DFT results

[ωB97M-V//ωB97X-D3(BJ)] gas-phase conversion of SiHCl2OH to SiHCl(OH)2 via protonolysis by H2O with release of HCl (remark: this method missed its lab check on activation energies; part of the path wasn't followed, so the barrier may be higher): Δ‡H at 298 K (singlet PES, referenced to separated reactants) = 49.5 kJ mol⁻¹
[DD-PBE0 on HSE06 geometries] HfO2 (space group Pca21), Si on Hf's site next to Si on Hf's site, charge +1, spin 1/2, about C1 symmetry, nucleus: Hf with 7 O at 2.03 to 2.29 Å, 3.71 Å from the atom with the most spin (remark: a lower, rearranged state exists; the electron may be partly the host's own): N↑ − N↓ in the atom's Voronoi cell = -0.002 electrons
[r2SCAN+rVV10] TiN/o-ZrO2/TiN stack in short circuit ((001)-oriented Pca2_1 film, Ti-terminated (111) electrodes), 8 cation planes thick, rock-salt TiN strained to fit the film, abrupt single-domain model, polarization counted from cubic fluorite, with 1/2 O removed and 1/2 F added for each outermost cation at its top interface, polarized toward the top interface, at the interface that the polarization points away from (remark: not checked against measurements): N_contacts/A for O(film)–Ti(electrode) = 22.5 per nm², shortest O(film)–Ti(electrode) distance = 2.08 Å, mean contact distance between the film's oxygen and the electrode's titanium atoms = 2.15 Å, N_contacts/A for Zr(film)–Ti(electrode) = 25.0 per nm², shortest Zr(film)–Ti(electrode) distance = 2.92 Å, mean contact distance between the film's zirconium and the electrode's titanium atoms = 3.44 Å
[rev-vdW-DF2] reaction CuCl* → Cu* + Cl* on Al/Cu-terminated θ-CuAl2(101) (remark: this method missed its lab check; it probably has a faster way to split): activation energy (E_a) relative to the adsorbed reactant state = 0.07 eV, apparent activation barrier, referenced to the gas-phase reactant = -3.41 eV
[rev-vdW-DF2] a parallel bilayer of GaSe sliding from AbbA BccB to AbbA CaaC stacking, under a vertical pressure of 1 GPa, sites lettered from the bottom, anions in capitals (remark: not checked against measurements; sensitive to the choice of valence shells): shear domain-wall energy per unit length in the FK model = 0.834 eV/nm, γ_DW (tensile, Frenkel-Kontorova) = 1.339 eV/nm, Frenkel–Kontorova soliton width for a tensile wall = 5.33 nm
[HSE06+rVV10 on r2SCAN+rVV10 geometries] single Ca atom on freestanding pristine monolayer 1T-ZrS2 (remark: the same calculation in r2SCAN+rVV10 missed its lab check): E_sheet + E_free atom − E_sheet+atom at the most stable site = 3.66 eV
[RPBE on r2SCAN geometries] WSe2, lattice Se atom given an initial recoil energy, 2H polytype, 3-fold W-coordinated, 150-atom supercell at 0 K, r2SCAN+rVV10 lattice constants, recoil ~3° off a bond axis, pointing towards that neighbour, 3° from the nearest bond direction, 46° from the c axis, impact parameter 0.1 Å to the W atom 2.5 Å ahead, single trajectory at a 35.7 eV recoil (remark: not checked against measurements): total formation energy of the relaxed residual defects = 9.01 eV
[rev-vdW-DF2] elementary step CHCHCHC* + * → CCHCHC* + H* on Ni2Al3(10-11) with Al termination: carbon-hydrogen distance in the activated complex (bond being broken) = 1.67 Å, absolute value of the transition-state imaginary frequency, frozen slab = 1134 cm⁻¹, net atomic Bader charges summed over the adsorbate in the transition state = -4.05 e, zero-point vibrational energy correction to the forward reaction barrier = -0.19 eV
[DD-PBE0 on HSE06 geometries] wurtzite ZnO, Re_Zn, charge +3, spin 1, about C3v symmetry, nucleus: Zn with 4 O at 1.90 to 2.23 Å, 3.11 Å from the atom with the most spin, mean of 3 alike (remark: the isotropic part lacks core polarization): ⁶⁷Zn Fermi contact parameter a = 10.3 MHz, ⁶⁷Zn dipolar hyperfine coupling T (A∥ = a_iso + 2T) = 0.35 MHz
[r²SCAN] germanium-doped Zn2SnO4 (P4122) with Ge substituting on 3.12% of Zn sites (7.7×10²⁰ cm⁻³), ordered neutral dopants, site coordinated by 6 O, undoped-host r2SCAN lattice, point symmetry 2 (remark: not checked against measurements; another form is close in energy, and other methods may prefer it): c-axis lattice strain upon cell relaxation = 0.293 %, linear strain transverse to c on releasing the cell constraint = 0.171 %, linear lattice dilation per unit dopant density = 2.75 Å3, calculated energy gap change attributable purely to doping-induced lattice strain = -0.029 eV
[HSE] sapphire (Al2O3), bismuth-on-aluminum substitution, μ_tot(q = -1) = 1 μB, μ_tot(q = -2) = 0 μB: (2-/-) double acceptor level above the valence band = 7.23 eV, (2-/-) double acceptor level below the conduction band = 0.89 eV
[rev-vdW-DF2] atomic Si adsorbed on Si-terminated MnP-type RhSi(011) (axes b < a < c) precovered with 12.6 Si per nm², surface cell area 1.58 nm² (remark: this method missed its lab check on clean surfaces; the surface itself rearranges; the search may have missed a lower arrangement of the layer): E_f (vs. SiH4(g), H2(g)) = -0.13 eV, change in adsorption energy relative to the clean surface (positive = weaker binding) = 0.44 eV
[PW6B95-D3(BJ)//ωB97X-D3(BJ)] the gas-phase protolysis Ta(CH3O)2(NH2)3 + NH3 → Ta(CH3O)(NH2)4 + CH3OH (remark: the same calculation in ωB97M-V missed its lab check on transition metals' reaction enthalpies): heat of reaction ΔH at 298 K = 85.6 kJ mol⁻¹
[HSE] CuAu-I ordered GaInAs2, Sb_Ga, ordered alloy, ground-state structure in each charge state (remark: not checked against measurements): algebraically smallest eigenvalue of P_ij, the elastic dipole tensor, in the +2 charge state with E_F at the valence-band edge (positive if the crystal expands) = 3.8 eV, elastic dipole P_mid (intermediate eigenvalue, positive for outward expansion of the crystal), charge +2, E_F = VBM = 8.9 eV, highest principal component of the elastic dipole tensor, P_max (charge state +2, Fermi level at the valence band maximum, positive for expansion of the host) = 8.9 eV
[PBEsol on r2SCAN geometries] cubic Ag (space group Fm-3m, No. 225), Ti diffusion via vacancies, substitutional on the Ag site, paired with V_Ag: m_Ti, lowest-energy state = 0 μB
[HSE06//r2SCAN+rVV10] GaN(10-10) with one NH2 on each top Ga and one H on each top N, after adsorption of 2.0 HF per nm², 0.99 nm² surface cell: change in the vacuum level from the unmodified surface, with potentials aligned deep in the slab = 0.27 eV
[HSE06 on r2SCAN+rVV10 geometries] polar orthorhombic (Pca21) HfO2 with Li on 6.25% of the cation sites and compensating vacancies on 4.69% of the O sites, stress-free, one quasi-random Hf30Li2O61 cell, uniform polarization reversal through the tetragonal structure (remark: the tetragonal structure is distorted): calculated bandgap energy (at the transition state) = 5.8 eV
[optB88-vdW//rev-vdW-DF2] H elimination from adsorbed Ru(dmpd)2, Ru(dmpd)2* → Ru(CH3C(CH)CHC(CH2)CH3)(dmpd)* + H*, on Ru(10-15) at a CO precoverage of 5.9 nm⁻², 1.69 nm² cell, dmpd: 2,4-dimethylpentadienyl (remark: the same calculation in rev-vdW-DF2 missed its lab check on clean surfaces' barriers): activation energy (E_a) relative to the adsorbed reactant state = 0.05 eV
[PBE0-D3(BJ)/SMD//B3LYP-D4] neutral aqueous hydrolysis of Si(OH)3–N(CH3)SiH3 (a cluster mimicking SiCN) at the Si–N bond, associative pathway in pure water, 3 extra explicit H2O (remark: this method missed its lab check): Gibbs free energy of the reactant complex relative to the separated reactants at 25 °C = 7.7 kJ mol⁻¹, G(adduct intermediate) − G(separated reactants) at 25 °C = 77.7 kJ mol⁻¹, ΔG(TS2, Si–N cleavage + 3 H transfers) vs. separated reactants at 25 °C = 79.4 kJ mol⁻¹, ΔG_PC relative to isolated reactants (T = 25 °C) = -26.2 kJ mol⁻¹
[r2SCAN+rVV10//rev-vdW-DF2] CH3CH2OH(ad) → CH3CH2O(ad) + H(ad) on Cp/Mo(110) (Cp precoverage 2.3 × 10¹⁴ cm⁻²), surface cell area 1.75 nm² (remark: the same calculation in rev-vdW-DF2 missed its lab check on clean surfaces' barriers; the clean surface's cell may differ in width): ΔE_a,app (covered − clean), with gas-phase reference states = 0.21 eV
[ωB97M-V//ωB97X-D3(BJ)] gas-phase conversion of In(CH3)2(NH2) to In(CH3)(NH2)2 via protonolysis by NH3 with release of CH4: Eckart tunneling correction factor for the highest transition state at 100 °C = 8.8, Eckart tunneling correction factor for the highest transition state at 200 °C = 3.2, Eckart tunneling correction factor for the highest transition state at 300 °C = 2.1, Eckart tunneling correction factor for the highest transition state at 400 °C = 1.7
[RPBE//rev-vdW-DF2] the reaction MoF6* + SiCl3* → MoF5* + SiCl3F* on Mo/Si-terminated tetragonal MoSi2(110) (remark: this method puts whole depositions too far uphill): reaction energy with each species adsorbed separately = -1.56 eV
[transition-state theory on RPBE//r2SCAN+rVV10] OH-terminated α-cristobalite SiO2(101) with 4.9 OH nm⁻² as single silanols, reaction Ta-O-H* + ZnEt2 → Ta-O-ZnEt* + C2H6 (next cycle's ligand exchange; following O-H* + TaCl5 → O-TaCl4* + HCl and then O-TaCl4* + H2O → O-TaCl3(OH)* + HCl and then O-TaCl3(OH)* + H2O → O-TaCl2(OH)2* + HCl and then O-TaCl2(OH)2* + H2O → O-TaCl(OH)3* + HCl and then O-TaCl(OH)3* + H2O → O-Ta(OH)4* + HCl; the grafted Ta is bonded to one O and one OH of the surface), 1.63 nm² supercell (remark: r2SCAN+rVV10 missed its lab check on barriers): log10 of the gas-surface reaction rate per available site (s⁻¹) at a reactant partial pressure of 1 Torr and 200 °C = -9.5, log10 of the gas-surface reaction rate per available site (s⁻¹) at a reactant partial pressure of 1 Torr and 300 °C = -7.9, log10 of the gas-surface reaction rate per available site (s⁻¹) at a reactant partial pressure of 1 Torr and 400 °C = -6.7
[r²SCAN] interfacial Ni in the Ru(0001)/Ti(0001) coincidence cell, interfacial solute density of one atom per 1.01 nm², 16:13 surface cells in coincidence at 13.9°, titanium layer strained by 2.2% and 2.2% (remark: this method missed its lab check; an idealized interface, with no sites tried inside the Ti; the conductor would break within itself first): change in Griffith work of interfacial separation per solute atom (Rice-Wang, negative if embrittling), solute on the titanium fracture surface = 0.39 eV, ΔW_sep (solute on the Ti fracture surface) = 0.06 J m⁻²
[PBE0-D3(BJ)/SMD//B3LYP-D4] aqueous SiF3-NHSi(CH3)3 + H3PO4 reaction (Si–N cleavage, SiCN cluster model), 3 additional explicit H₂O, etchant at 1 mol L⁻¹, associative reaction path (remark: this method missed its lab check; no saddle was found, so a constrained structure stands in for it): Gibbs energy at 25 °C of the fifth transition state, in which the silicon–nitrogen bond breaks, measured from the separate reactants = 31.8 kJ mol⁻¹
[DD-r2SCAN + one-dimensional multiphonon theory with HSE06 coupling] β-Si3N4 (space group P63/m, No. 176), nearest-neighbor H_i–C_N pair, N site with 3 Si ligands, mean bond length 1.74 Å, net spin moment 1 μB when the charge is -1 and 0 μB when it is -2, metastable geometry at charge -1 (remark: one charge is never the lowest (negative U); the pair isn't bound at some charges; one vibration describes it poorly; such values missed their lab check badly, and real capture can be far faster): direct nonradiative multiphonon electron capture cross section at room temperature, initial charge state -1 = 1.3e-17 cm²
[r²SCAN] amorphous indium zinc oxide with an atomic In:Zn ratio of 1:3, Zn atom (bonded to 4 O; 3.12 Å from the defect) at an O vacancy (charge +2; the missing O was bonded to 1 In and 3 Zn; nearest metals Zn at 2.3 Å, Zn at 2.3 Å, Zn at 2.5 Å, In at 2.5 Å and Zn at 3.1 Å) (remark: not checked against measurements; a learned potential made the glass; includes a lasting rearrangement of the glass; without the cell's charged background, about 0.2 eV higher per unit of positive charge; with the core hole its sign may differ): initial-state Zn 1s core-level binding energy shift relative to the Zn average in the defect-free film = -0.05 eV, initial-state zinc 1s core-electron binding energy minus that of the same atom without the defect = -0.07 eV
[r²SCAN] hexagonal MoC (space group P-6m2, No. 187), F_i, most stable position, F coordination: 3 Mo + 6 C, F source: F2(g) (remark: not checked against measurements): dissolution energy neglecting zero-point vibrations = 1.99 eV, ZPE-corrected solution energy = 2.08 eV
[DD-RSH-CAM] MgZnSe2 (space group P-4m2), Sc on Zn's site, an ordered alloy: minimum Sc–Se interatomic distance in charge state +1 = 2.54 Å, off-center displacement of Sc (charge state +1) = 0.00 Å, minimum Sc–Se interatomic distance in charge state 0 = 2.62 Å, off-center displacement of Sc (charge state 0) = 0.01 Å
[r²SCAN] orthorhombic NiSi (space group Pnma, No. 62), H_i-O_Ni defect pair (O off-center), MnP-structured host, 96-site supercell, separation 2.68 Å, disjoint first-neighbour shells, local environment of H: 3 Ni, 1 Si and of O: 3 Si: change in relaxation volume upon pair formation = -0.2 Å3, max. displacement of a matrix atom = 0.29 Å, QTAIM atomic charge q(H) = -0.27 e, d_min(H-Ni) = 1.68 Å, QTAIM atomic charge q(O) = -1.73 e, d_min(O-Si) = 1.74 Å
[LDA] polar orthorhombic (Pca21) ZrO2 with La on 6.25% of the cation sites and Ta on 6.25% of the cation sites, (001) film, 0% biaxial strain, Zr28La2Ta2O64 SQS cell, homogeneous polarization switching via the tetragonal phase (remark: not checked against measurements): ΔE_sw (switching barrier) = 27.1 meV per formula unit, ΔE between final and initial polarization states, E_final − E_initial, with dopants kept on their original sites = -6.6 meV per formula unit, spontaneous polarisation along c, taken as half the switched charge = 53.3 μC/cm2
[PBEsol ΔSCF on r2SCAN geometries] MIM structure with a monoclinic HfO2(010) dielectric, TiN(001) electrodes and 3.7 × 10¹⁴ cm⁻² of excess O, Hf atom (bonded to 5 O at 1.94 to 2.25 Å and 1 H at 2.21 Å; bonded to the added H; 3.0 Å into the monoclinic HfO2(010) from the electrode's outer plane) at H on O's site (2.0 Å into the monoclinic HfO2(010) from the electrode's outer plane) in a stack (remark: atoms' shifts narrowly missed their lab check; one small model of the interface; the frozen core made Hf's shifts 21% too large in test molecules): change in the same atom's Hf 4f binding energy on introducing the defect = 0.03 eV, Hf 4f core-level shift in the initial-state approximation, with respect to the same atom in the absence of the defect = 0.15 eV, screening part of the defect-induced Hf 4f core-level shift (same atom, with vs. without the defect) = -0.12 eV